Within HSE, Pd₆AlSn (space group Amm2, orthorhombic) is found to have a density of states within about 0.4 eV of the Fermi energy of 0.456 states/eV per atom.